DFT results

compound, case, theory, remark, work-function-corrected Ge 3d5/2 binding energy shift vs. Ge with 4 bonded H neighbours in GeH4 vapour (Φ of the adsorbate-free surface added) [eV], "Ge 3d5/2 binding-energy shift excluding final-state relaxation, with the pre-adsorption surface work function added (reference: Ge bonded to 4 H in gas-phase GeH4) [eV]", "final-state (FS) term of the Ge 3d5/2 CLS (ref. Ge bound to 4 H in GeH4 gas, adsorbate-free surface WF added) [eV]"
bare Pt(111) surface, "Ge atom (in GeH3; bonded to 3 H, and to Pt of the surface) of the adsorbed product of the step GeH4 → GeH3* + H*, surface coverage 0.94 nm⁻²", r²SCAN ΔSCF on r²SCAN+rVV10 geometries, not checked against measurements; the program warned about the relaxation's electronic state; a 3p hole stands in for the 3d one; the product may have lower forms, -2.26, 0.76, -3.02